Calculated properties

- HfNb<sub>2</sub>VC<sub>4</sub> (R3m), neutral vacant Nb site (Va<sub>Nb</sub>) (site 1 of 2), periodic cell with 32 atoms: PBE average outward displacement of the defect's nearest neighbors 0.017 Å, maximum host-atom displacement Δr<sub>max</sub> 0.097 Å
- BaSrTi<sub>2</sub>O<sub>6</sub> (P4/mmm), neutral vacant Ti site (Va<sub>Ti</sub>), periodic cell with 30 atoms: PBE average outward displacement of the defect's nearest neighbors 0.141 Å, maximum host-atom displacement Δr<sub>max</sub> 0.227 Å
- Hf<sub>3</sub>ZrO<sub>8</sub> (Pmm2), neutral vacant Hf site (Va<sub>Hf</sub>) (site 1 of 2), periodic cell with 24 atoms: PBEsol average outward displacement of the defect's nearest neighbors 0.138 Å, maximum host-atom displacement Δr<sub>max</sub> 0.180 Å
- In<sub>4</sub>P<sub>2</sub>AsSb (Pm), neutral antisite P on the As sublattice (P<sub>As</sub>), periodic cell with 32 atoms: PBEsol average outward displacement of the defect's nearest neighbors -0.064 Å, maximum host-atom displacement Δr<sub>max</sub> 0.070 Å
- Zr<sub>5</sub>C<sub>2</sub>N<sub>3</sub> (R-3m), neutral antisite C on the N sublattice (C<sub>N</sub>) (site 2 of 2), periodic cell with 40 atoms: PBE average outward displacement of the defect's nearest neighbors -0.009 Å, maximum host-atom displacement Δr<sub>max</sub> 0.025 Å
- hexagonal diamond Si (P63/mmc), neutral Si vacancy, 36-atom cell: r2SCAN average outward displacement of the defect's nearest neighbors -0.101 Å, maximum host-atom displacement Δr<sub>max</sub> 0.187 Å
- InAl<sub>4</sub>P<sub>3</sub>As<sub>2</sub> (R3m), neutral antisite As on the P sublattice (As<sub>P</sub>) (next to 4 Al), periodic cell with 40 atoms: r2SCAN average outward displacement of the defect's nearest neighbors 0.053 Å, maximum host-atom displacement Δr<sub>max</sub> 0.066 Å
- CuAl<sub>7</sub> (C2/m), neutral antisite Cu on the Al sublattice (Cu<sub>Al</sub>) (site 3 of 4), periodic cell with 32 atoms: PBEsol average outward displacement of the defect's nearest neighbors -0.047 Å, maximum host-atom displacement Δr<sub>max</sub> 0.085 Å
- tetragonal PbTiO<sub>3</sub> (P4mm), neutral vacant Pb site (Va<sub>Pb</sub>), (001)-oriented, in-plane biaxial strain of +0.5%, supercell size 30 atoms: PBE average outward displacement of the defect's nearest neighbors 0.101 Å, maximum host-atom displacement Δr<sub>max</sub> 0.237 Å
- Hf<sub>3</sub>ZrS<sub>5</sub>Se<sub>3</sub> (Pm), neutral vacant Se site (Va<sub>Se</sub>) (site 3 of 3), periodic cell with 36 atoms: r2SCAN+D3(BJ) average outward displacement of the defect's nearest neighbors 0.335 Å, maximum host-atom displacement Δr<sub>max</sub> 0.371 Å
- spinel CdIn2O4 (Fd-3m), neutral O vacancy, 28-atom cell: PBEsol average outward displacement of the defect's nearest neighbors -0.083 Å, maximum host-atom displacement Δr<sub>max</sub> 0.338 Å
- Li16Nb2N8O (R-3), neutral Li vacancy (next to 6 Li and 4 N), 27-atom cell: PBE average outward displacement of the defect's nearest neighbors -0.082 Å, maximum host-atom displacement Δr<sub>max</sub> 0.222 Å
- TaIrCo<sub>2</sub> (P4/mmm), neutral vacant Ta site (Va<sub>Ta</sub>), periodic cell with 32 atoms: PBEsol average outward displacement of the defect's nearest neighbors -0.055 Å, maximum host-atom displacement Δr<sub>max</sub> 0.110 Å
- HfTiO<sub>4</sub> (Pmc2<sub>1</sub>), neutral vacant Hf site (Va<sub>Hf</sub>), periodic cell with 24 atoms: r2SCAN average outward displacement of the defect's nearest neighbors -0.349 Å, maximum host-atom displacement Δr<sub>max</sub> 2.904 Å
- Na<sub>2</sub>LiN<sub>3</sub>O<sub>6</sub> (Cm), neutral vacant Na site (Va<sub>Na</sub>), periodic cell with 24 atoms: PBEsol average outward displacement of the defect's nearest neighbors 0.175 Å, maximum host-atom displacement Δr<sub>max</sub> 0.901 Å
- Si<sub>7</sub>C<sub>3</sub> (Cm), neutral vacant C site (Va<sub>C</sub>) (site 3 of 3), periodic cell with 30 atoms: PBE average outward displacement of the defect's nearest neighbors -0.243 Å, maximum host-atom displacement Δr<sub>max</sub> 1.386 Å
- Al<sub>3</sub>Sn (I4/mmm), neutral vacant Al site (Va<sub>Al</sub>) (site 2 of 2), periodic cell with 32 atoms: r2SCAN average outward displacement of the defect's nearest neighbors -0.043 Å, maximum host-atom displacement Δr<sub>max</sub> 0.203 Å
- GaAl<sub>2</sub>N<sub>3</sub> (Cmc2<sub>1</sub>), neutral antisite Ga on the N sublattice (Ga<sub>N</sub>) (next to 1 Al and 3 Ga), periodic cell with 24 atoms: PBEsol average outward displacement of the defect's nearest neighbors 0.285 Å, maximum host-atom displacement Δr<sub>max</sub> 0.385 Å
- InGa3As4 (P-43m), neutral As-on-In antisite, 32-atom cell: PBE average outward displacement of the defect's nearest neighbors -0.006 Å, maximum host-atom displacement Δr<sub>max</sub> 0.013 Å
- Al<sub>2</sub>PAs (Cm), neutral vacant As site (Va<sub>As</sub>), biaxially strained by -3.6% in the (11-20) plane ({110} in cubic notation), cell of 36 atoms: PBEsol average outward displacement of the defect's nearest neighbors -0.357 Å, maximum host-atom displacement Δr<sub>max</sub> 0.545 Å
- Bi5SbTe6 (P3m1), neutral Bi vacancy (site 2 of 5), 36-atom cell: PBE+D3(BJ) average outward displacement of the defect's nearest neighbors 0.003 Å, maximum host-atom displacement Δr<sub>max</sub> 0.238 Å
- Al4S2SeTe (P3m1, No. 156), neutral S on the Te site, 72 atoms per supercell: r2SCAN+D3(BJ) average outward displacement of the defect's nearest neighbors -0.095 Å, maximum host-atom displacement Δr<sub>max</sub> 0.117 Å
- SnSi<sub>3</sub>CGe<sub>3</sub> (R3m), neutral vacant Ge site (Va<sub>Ge</sub>) (site 3 of 3), periodic cell with 32 atoms: PBE average outward displacement of the defect's nearest neighbors -0.076 Å, maximum host-atom displacement Δr<sub>max</sub> 0.456 Å
- Li<sub>3</sub>OCl (Pm-3m), neutral vacant Cl site (Va<sub>Cl</sub>), periodic cell with 40 atoms: r2SCAN average outward displacement of the defect's nearest neighbors -0.014 Å, maximum host-atom displacement Δr<sub>max</sub> 0.014 Å
- TiZrCN (P4/mmm), neutral vacant Ti site (Va<sub>Ti</sub>), periodic cell with 32 atoms: r2SCAN average outward displacement of the defect's nearest neighbors 0.189 Å, maximum host-atom displacement Δr<sub>max</sub> 0.210 Å
- In<sub>5</sub>P<sub>2</sub>As<sub>3</sub> (Cm), neutral antisite As on the P sublattice (As<sub>P</sub>) (site 1 of 2), periodic cell with 30 atoms: PBE average outward displacement of the defect's nearest neighbors 0.066 Å, maximum host-atom displacement Δr<sub>max</sub> 0.067 Å
- Pb<sub>2</sub>SeTe (Pm), neutral vacant Pb site (Va<sub>Pb</sub>) (site 1 of 6), periodic cell with 24 atoms: PBE average outward displacement of the defect's nearest neighbors 0.074 Å, maximum host-atom displacement Δr<sub>max</sub> 0.231 Å
- InAlAsSb (Pmm2), neutral As vacancy, 32-atom cell: PBE average outward displacement of the defect's nearest neighbors -0.089 Å, maximum host-atom displacement Δr<sub>max</sub> 0.625 Å
- InGaN<sub>2</sub> (R3m), neutral vacant N site (Va<sub>N</sub>) (next to 3 Ga and 1 In), periodic cell with 28 atoms: r2SCAN average outward displacement of the defect's nearest neighbors 0.052 Å, maximum host-atom displacement Δr<sub>max</sub> 0.337 Å
- double perovskite Ba<sub>2</sub>ZnWO<sub>6</sub>, neutral vacant O site (Va<sub>O</sub>), periodic cell with 40 atoms: r2SCAN average outward displacement of the defect's nearest neighbors -0.365 Å, maximum host-atom displacement Δr<sub>max</sub> 0.736 Å
- SnGe<sub>3</sub>Si<sub>2</sub>N<sub>8</sub> (R3m), neutral vacant N site (Va<sub>N</sub>) (next to 3 Ge and 1 Sn), periodic cell with 28 atoms: PBEsol average outward displacement of the defect's nearest neighbors -0.081 Å, maximum host-atom displacement Δr<sub>max</sub> 0.395 Å
- InGa<sub>6</sub>AlN<sub>8</sub> (Cm), neutral antisite Al on the Ga sublattice (Al<sub>Ga</sub>) (site 1 of 6), periodic cell with 32 atoms: PBE average outward displacement of the defect's nearest neighbors -0.052 Å, maximum host-atom displacement Δr<sub>max</sub> 0.063 Å